DFT results

Zn7AuGe8As12P4 in P1 was studied in r²SCAN, where its magnetization M equals 0.00 μ_B/atom.
Within r²SCAN, ZrBaF6 in Cmme is found to have a magnetization M of 0.00 μ_B/atom.
Sn16In31WS16 in P2 was studied in r2SCAN+rVV10 (remark: the magnetic order is undecided), where its magnetization M equals 0.05 μ_B/atom.
FeW7Ta24 in Fm-3m was studied in r²SCAN, where its magnetization M equals 0.00 μ_B/atom.
Within HSE06+D3, Ga2SeS in Pnma is found to have a magnetization M of 0.00 μ_B/atom.
Within r²SCAN, Y5Co2Te2 in Cmcm is found to have a magnetization M of 0.03 μ_B/atom.
Within r2SCAN+rVV10, Ga2SbSe in I41/amd is found to have a magnetization M of 0.00 μ_B/atom.
Al4AuCu3Te8 in P1 was studied in r2SCAN+rVV10, where its magnetization M equals 0.00 μ_B/atom.
Within r²SCAN, Al3CuSc2 in P63/mmc (remark: the magnetic order is undecided) is found to have a magnetization M of 0.06 μ_B/atom.
Within HSE, BeCdSi2Sb4 in I-4 is found to have a magnetization M of 0.00 μ_B/atom.
Sc8CN3 in R-3m was studied in r²SCAN, where its magnetization M equals 0.00 μ_B/atom.
Co2MgLu3 in P4/mmm was studied in r²SCAN, where its magnetization M equals 0.20 μ_B/atom.
Ga4K2O7 in P-31m was studied in r2SCAN+rVV10, where its magnetization M equals 0.00 μ_B/atom.
Within r²SCAN, Pd7Cd4Ga6 in Im-3m is found to have a magnetization M of 0.00 μ_B/atom.
Within r²SCAN, BiAl8As7 in F-43m is found to have a magnetization M of 0.00 μ_B/atom.
Mn3Cu3Te8 in R-3m was studied in r2SCAN+rVV10, where its magnetization M equals 0.72 μ_B/atom.